Computed values

Crystal	Space group	Theory	Remark	ΔHf [eV/atom]
CaAu2GeS2Se2	P21212	mBEEF	doubtful: it includes the strain energy of another functional's geometry	-0.72